First-principles data

## amorphous InGaZnO4 of low density (5.24 g/cm³), O atom (neighbours Ga at 1.85 Å (which has 4 O), Zn at 1.98 Å (4 O), Zn at 2.00 Å (4 O), Zn at 2.29 Å (4 O); 2.15 Å from the defect) at an O vacancy (charge +2; the missing O was bonded to 1 Ga and 2 Zn; nearest metals Zn at 1.9 Å, Zn at 2.0 Å, Ga at 2.2 Å, Zn at 3.3 Å and Ga at 3.5 Å)
r2SCAN with a full core hole results
remark: such values missed their lab check; a learned potential made the glass
change in oxygen K-edge X-ray absorption onset energy from that of the same atom without the defect: 0.22 eV
O K-edge XAS spectral centroid relative to that of the same atom in the absence of the defect: 0.10 eV